DFT results

1. bond scission step AlH(CH₃)₂* → Al(CH₃)₂* + H* on the Al/Sc-terminated (111) facet of Al₃Sc at an initial coverage of 8.6 Cl* per nm², simulation cell of 1.16 nm² in the surface plane: rev-vdW-DF2 (remark: this method missed its lab check on clean surfaces' barriers; the saddle has no imaginary mode on a rigid slab; the layer rearranges into a higher form than its reference, and a lower one may exist; it binds differently on the clean surface) energy of the transition state less that on the clean surface, both relative to the gas 0.39 eV